[r2SCAN] bcc In: density of electronic states g(E) within roughly 0.2 eV on either side of the Fermi level = 0.454 states/eV per atom, average vF = 15.54 10⁵ m/s
[LDA] bct Sn [I4/mmm]: density of electronic states g(E) within roughly 0.2 eV on either side of the Fermi level = 0.526 states/eV per atom, average vF = 15.00 10⁵ m/s